Computed values

Compound, Case, Theory, Remark, Result
bare anatase TiO2(101), "C atom (in C6H18HfN3; bonded to 3 H and N; one of 6 alike) of the adsorbed product of the step Hf(NMe2)4 → Hf(NMe2)3* + NMe2*, coverage 0.86 per nm²", r²SCAN+rVV10, the product may have lower forms, length of the shortest carbon–hydrogen bond 1.09 angstrom; d_max(C–H) 1.10 angstrom; internuclear distance of the carbon-nitrogen bond 1.47 angstrom; height above the topmost non-hydrogen atom of the adsorbate-free surface 2.1 angstrom
"Ir(111), with a quarter layer of O in fcc hollows (2×2)", "C atom (bonded to 3 H and N; C-N 1.46 Å) of intact adsorbed SiMe3(NMe2), coverage 0.98 per nm²", r²SCAN+rVV10, "at best metastable, as a reacted form is lower", length of the shortest carbon–hydrogen bond 1.09 angstrom; d_max(C–H) 1.10 angstrom; height above the topmost non-hydrogen atom of the adsorbate-free surface 2.7 angstrom
"(111)-oriented CoSi2 with a bare surface ending in the atomic planes Si, Co, Si", "C atom (in C4H10Ga; bonded to 2 H, C and Ga; one of 2 alike) of reacted GaEt3 (split into C4H10Ga (on Co and Si) and C2H5 (on Si)), areal coverage of 0.91 per square nanometer", r²SCAN+rVV10, other products may be lower, length of the shortest carbon–hydrogen bond 1.09 angstrom; d_max(C–H) 1.10 angstrom; length of the C–C bond 1.53 angstrom; internuclear distance of the carbon-gallium bond 1.99 angstrom; height above the topmost non-hydrogen atom of the adsorbate-free surface 2.9 angstrom
hydroxylated α-Al2O3(0001) surface with 15.3 bridging OH groups per nm², "C atom (bonded to 3 H and Ga) of intact adsorbed GaMe, areal coverage of 0.73 per square nanometer", r²SCAN+rVV10, -, length of the shortest carbon–hydrogen bond 1.09 angstrom; d_max(C–H) 1.10 angstrom; internuclear distance of the carbon-gallium bond 2.04 angstrom; height above the topmost non-hydrogen atom of the adsorbate-free surface 2.8 angstrom
RuAl(110) (clean surface), "C atom (in C8H24N4Ta; bonded to 3 H and N; one of 8 alike) of reacted Ta(NMe2)5 (split into C8H24N4Ta (on Al and Ru), C2H5N (on Al and Ru) and H (on Ru)), areal coverage of 1.00 per square nanometer", r²SCAN+rVV10, other products may be lower, length of the shortest carbon–hydrogen bond 1.09 angstrom; d_max(C–H) 1.11 angstrom; internuclear distance of the carbon-nitrogen bond 1.46 angstrom; height above the topmost non-hydrogen atom of the adsorbate-free surface 2.8 angstrom
"Si3N4(0001) (β phase, NH2: 6.0 nm⁻², NH: 6.0 nm⁻²)", "C atom (in C4H14N3Ti; bonded to 3 H and N; one of 4 alike) of the adsorbed product of the step N-Ti(NMe2)3* + NH3 → N-Ti(NH2)(NMe2)2* + HNMe2 (earlier: Ti(NMe2)4 binds at N-H and loses NMe2 as HNMe2), areal coverage of 0.67 per square nanometer", r²SCAN+rVV10, the product may have lower forms, length of the shortest carbon–hydrogen bond 1.09 angstrom; d_max(C–H) 1.10 angstrom; internuclear distance of the carbon-nitrogen bond 1.45 angstrom; height above the topmost non-hydrogen atom of the adsorbate-free surface 2.4 angstrom
bare Rh(111), "C atom (in C2H5; bonded to 3 H and C) of reacted ZnEt2 (split into C2H5Zn (on Rh) and C2H5 (on Rh)), coverage 1.01 per nm²", r²SCAN+rVV10, other products may be lower, length of the shortest carbon–hydrogen bond 1.09 angstrom; d_max(C–H) 1.12 angstrom; length of the C–C bond 1.52 angstrom; height above the topmost non-hydrogen atom of the adsorbate-free surface 2.6 angstrom
0.25 ML O(hcp)/Ru(0001)-(2×2), "C atom (bonded to 3 H and N; one of 8 alike) of intact adsorbed Hf(NMe2)4, areal coverage of 0.99 per square nanometer", r²SCAN+rVV10, -, length of the shortest carbon–hydrogen bond 1.09 angstrom; d_max(C–H) 1.10 angstrom; internuclear distance of the carbon-nitrogen bond 1.45 angstrom; height above the topmost non-hydrogen atom of the adsorbate-free surface 2.2 angstrom
amorphous SiO2 with 4.1 OH per nm², "C atom (in CH3; bonded to 3 H, and to Si of the surface) of reacted AlMe2(OiPr) (split into C4H10AlO (on O) and CH3 (on Si)), coverage 0.69 per nm²", r²SCAN+rVV10, "one small patch, and a learned potential made the glass; the surface is metastable, as it has a lower form; other products may be lower", length of the shortest carbon–hydrogen bond 1.09 angstrom; d_max(C–H) 1.10 angstrom; d(C–Si_surf) 1.85 angstrom; height above the topmost non-hydrogen atom of the adsorbate-free surface -2.0 angstrom
gaseous (3-dimethylaminopropyl)dimethylindium (InMe2(dmp)), "C atom (bonded to 2 H and 2 C), isolated gas-phase molecule", r²SCAN+rVV10, -, length of the shortest carbon–hydrogen bond 1.09 angstrom; d_max(C–H) 1.10 angstrom; length of the C–C bond 1.53 angstrom
clean m-HfO2(-111), "C atom (bonded to 3 H and N; one of 4 alike) of intact adsorbed SiMe2(NMe2)2, areal coverage of 0.76 per square nanometer", r²SCAN+rVV10, "at best metastable, as a reacted form is lower", length of the shortest carbon–hydrogen bond 1.09 angstrom; d_max(C–H) 1.10 angstrom; internuclear distance of the carbon-nitrogen bond 1.48 angstrom; height above the topmost non-hydrogen atom of the adsorbate-free surface 2.4 angstrom
bare C54-phase TiSi2(001), "C atom (in C2H6NSn; bonded to 3 H and N, and to Ti of the surface) of reacted Sn(NMe2)4 (split into C2H6NSn (on Si and Ti), 2 × C2H6N (on Ti) and C2H6N (on Si)), areal coverage of 0.64 per square nanometer", r²SCAN+rVV10, "the thin slab distorts; the surface is metastable, as it has a lower form; other products may be lower", length of the shortest carbon–hydrogen bond 1.10 angstrom; d_max(C–H) 1.13 angstrom; internuclear distance of the carbon-nitrogen bond 1.42 angstrom; d(C–Ti_surf) 2.61 angstrom; height above the topmost non-hydrogen atom of the adsorbate-free surface 2.5 angstrom
"InGaZnO4 (amorphous, 6.9 surface OH per nm²)", "C atom (bonded to 2 H, O and C; one of 4 alike) of intact adsorbed Si(OEt)4, areal coverage of 0.86 per square nanometer", r²SCAN+rVV10, "one small patch, and a learned potential made the glass; the surface is metastable, as it has a lower form; partly dissociated, with a bond stretched by over 18%; a bond of the surface opens", length of the shortest carbon–hydrogen bond 1.09 angstrom; d_max(C–H) 1.10 angstrom; internuclear distance of the carbon-oxygen bond 1.41 angstrom; length of the C–C bond 1.52 angstrom; height above the topmost non-hydrogen atom of the adsorbate-free surface 2.3 angstrom
gaseous tetrakis(ethylmethylamido)titanium (Ti(NEtMe)4), "C atom (bonded to 3 H and N; one of 4 alike), isolated molecule", r²SCAN+rVV10, -, length of the shortest carbon–hydrogen bond 1.09 angstrom; d_max(C–H) 1.10 angstrom; internuclear distance of the carbon-nitrogen bond 1.45 angstrom
bare (111)-oriented copper surface, "C atom (in C2H6ClSi; bonded to 3 H and Si; one of 2 alike) of reacted SiMe2Cl2 (split into C2H6ClSi (on Cu) and Cl (on Cu)), areal coverage of 1.14 per square nanometer", r²SCAN+rVV10, other products may be lower, length of the shortest carbon–hydrogen bond 1.09 angstrom; d_max(C–H) 1.10 angstrom; internuclear distance of the carbon-silicon bond 1.88 angstrom; height above the topmost non-hydrogen atom of the adsorbate-free surface 3.1 angstrom
gaseous 1-dimethylamino-2-methyl-2-propanol (Hdmamp), "C atom (bonded to 2 H, N and C), isolated molecule", r²SCAN+rVV10, -, length of the shortest carbon–hydrogen bond 1.09 angstrom; d_max(C–H) 1.10 angstrom; internuclear distance of the carbon-nitrogen bond 1.47 angstrom; length of the C–C bond 1.54 angstrom
bare (110)-oriented molybdenum surface, "C atom (in C5H15N2Si; bonded to 3 H and Si) of reacted SiMe2(NMe2)2 (split into C5H15N2Si (on Mo) and CH3 (on Mo)), areal coverage of 0.89 per square nanometer", r²SCAN+rVV10, other products may be lower, length of the shortest carbon–hydrogen bond 1.09 angstrom; d_max(C–H) 1.10 angstrom; internuclear distance of the carbon-silicon bond 1.90 angstrom; height above the topmost non-hydrogen atom of the adsorbate-free surface 3.2 angstrom
"hydroxylated wurtzite ZnO(0001), with 5.6 bridging OH per nm²", "C atom (bonded to 3 H and C) of intact adsorbed EtOH, coverage 0.92 per nm²", r²SCAN+rVV10, "the slab has an unscreened polarization field; at best metastable, as a reacted form is lower; a bond of the surface opens", length of the shortest carbon–hydrogen bond 1.09 angstrom; d_max(C–H) 1.10 angstrom; length of the C–C bond 1.51 angstrom; height above the topmost non-hydrogen atom of the adsorbate-free surface 1.8 angstrom
"Si(100)-(2×1), with one NH2 and one H on each dimer, and every NH2 on the same side of the row", "C atom (in C9H24HfN3; bonded to 3 H and N; one of 3 alike) of the adsorbed product of the step N-H* + Hf(NEtMe)4 → N-Hf(NEtMe)3* + HNEtMe, coverage 0.85 per nm²", r²SCAN+rVV10, the product may have lower forms, length of the shortest carbon–hydrogen bond 1.09 angstrom; d_max(C–H) 1.10 angstrom; internuclear distance of the carbon-nitrogen bond 1.45 angstrom; height above the topmost non-hydrogen atom of the adsorbate-free surface 2.4 angstrom
MgO(100) (clean surface), "C atom (bonded to 3 H and In; one of 3 alike) of intact adsorbed InMe3, areal coverage of 0.71 per square nanometer", r²SCAN+rVV10, -, length of the shortest carbon–hydrogen bond 1.09 angstrom; d_max(C–H) 1.10 angstrom; internuclear distance of the carbon-indium bond 2.19 angstrom; height above the topmost non-hydrogen atom of the adsorbate-free surface 2.9 angstrom
NiAl(110) (clean surface), "C atom (in C4H10Ga; bonded to 2 H, C and Ga; one of 2 alike) of reacted GaEt3 (split into C4H10Ga (on Al and Ni) and C2H5 (on Al and Ni)), areal coverage of 1.08 per square nanometer", r²SCAN+rVV10, other products may be lower, length of the shortest carbon–hydrogen bond 1.09 angstrom; d_max(C–H) 1.10 angstrom; length of the C–C bond 1.53 angstrom; internuclear distance of the carbon-gallium bond 2.01 angstrom; height above the topmost non-hydrogen atom of the adsorbate-free surface 3.2 angstrom
gaseous tetrakis(dimethylamido)titanium (Ti(NMe2)4), "C atom (bonded to 3 H and N; one of 8 alike), isolated molecule", r²SCAN+rVV10, -, length of the shortest carbon–hydrogen bond 1.09 angstrom; d_max(C–H) 1.10 angstrom; internuclear distance of the carbon-nitrogen bond 1.44 angstrom
GaAs(110) (clean surface), "C atom (in C2H6N; bonded to 3 H and N; one of 2 alike) of the adsorbed product of the step SiMe3(NMe2) → SiMe3* + NMe2*, areal coverage of 0.74 per square nanometer", r²SCAN+rVV10, the product may have lower forms, length of the shortest carbon–hydrogen bond 1.09 angstrom; d_max(C–H) 1.10 angstrom; internuclear distance of the carbon-nitrogen bond 1.45 angstrom; height above the topmost non-hydrogen atom of the adsorbate-free surface 2.4 angstrom
hydroxylated β-Ga2O3(010) at a terminal OH coverage of 5.8 nm⁻² and a bridging OH coverage of 5.8 nm⁻², "C atom (in C9H24HfN3; bonded to 2 H, N and C; one of 3 alike) of the adsorbed product of the step O-H* + Hf(NEtMe)4 → O-Hf(NEtMe)3* + HNEtMe, areal coverage of 0.73 per square nanometer", r²SCAN+rVV10, the product may have lower forms, length of the shortest carbon–hydrogen bond 1.09 angstrom; d_max(C–H) 1.10 angstrom; internuclear distance of the carbon-nitrogen bond 1.46 angstrom; length of the C–C bond 1.53 angstrom; height above the topmost non-hydrogen atom of the adsorbate-free surface 1.1 angstrom
"hydroxylated monoclinic ZrO2(-111), with 4.5 bridging OH per nm²", "C atom (in C6H18N3O3Zr; bonded to 3 H and N; one of 5 alike) of the adsorbed product of the step O-Zr(NMe2)3* + O3 → O-Zr(NMe2)2(NMeCH2-OOOH)* (earlier: Zr(NMe2)4 binds at O-H and loses NMe2 as HNMe2), coverage 0.75 per nm²", r²SCAN+rVV10, the product may have lower forms, length of the shortest carbon–hydrogen bond 1.09 angstrom; d_max(C–H) 1.10 angstrom; internuclear distance of the carbon-nitrogen bond 1.45 angstrom; height above the topmost non-hydrogen atom of the adsorbate-free surface 4.4 angstrom
"Si0.5Ge0.5(100), with OH on each dimer's Si and H on its Ge, on alternate sides of the row", "C atom (in C2H4O2; bonded to 3 H and C) of reacted acetic acid (inserted into a surface Ge-Si bond), coverage 0.82 per nm²", r²SCAN+rVV10, one random arrangement of the alloy; other products may be lower, length of the shortest carbon–hydrogen bond 1.09 angstrom; d_max(C–H) 1.10 angstrom; length of the C–C bond 1.51 angstrom; height above the topmost non-hydrogen atom of the adsorbate-free surface 1.3 angstrom
"NH2/H-terminated AlN(10-10) (one NH2 on each top-layer Al, one H on each top-layer N)", "C atom (in C4H10AlO; bonded to 3 H and Al) of the adsorbed product of the step N-H* + AlMe2(OiPr) → N-AlMe(OiPr)* + CH4, areal coverage of 1.08 per square nanometer", r²SCAN+rVV10, the product may have lower forms, length of the shortest carbon–hydrogen bond 1.09 angstrom; d_max(C–H) 1.10 angstrom; internuclear distance of the carbon-aluminum bond 1.98 angstrom; height above the topmost non-hydrogen atom of the adsorbate-free surface 1.4 angstrom